Simulation summary

Within r2SCAN, HgCd4S4Te [Imm2] (ε_biax = +2% in the (001) plane) is found to have a theoretical smallest direct gap of 0.739 eV.